GFN1-xTB (tight binding) run on ZrMo2Se8 (space group P-3m1) finished: cell volume per atom = 27.6 Å^3/atom
r2SCAN+SOC run on cubic CaLaIn4 (space group F-43m, No. 216) finished: cell volume per atom = 27.1 Å^3/atom
PBEsol run on trigonal In3Ag2Co2Sb3 (space group P3m1, No. 156), -2.4% uniaxial strain along [1-100] finished: cell volume per atom = 20.6 Å^3/atom
LDA run on trigonal TiReSTe3 (space group P3m1, No. 156) finished: cell volume per atom = 23.2 Å^3/atom
MACE-MPA-0 (machine-learned potential) run on Ba3Au2Zn2P4 (space group P-3m1), -3% biaxial strain in the (0001) plane finished: cell volume per atom = 23.8 Å^3/atom
r2SCAN run on hexagonal ordered Nb2In0.5Ga0.5C (space group P-6m2, No. 187) finished: cell volume per atom = 15.1 Å^3/atom
PBEsol run on monoclinic Au4Ag2In3 (space group C2/m, No. 12) finished: cell volume per atom = 18.9 Å^3/atom
r2SCAN run on orthorhombic Cu2TiSeTe2 (space group Cmc2_1, No. 36), -0.5% uniaxial strain along [010] finished: cell volume per atom = 21.5 Å^3/atom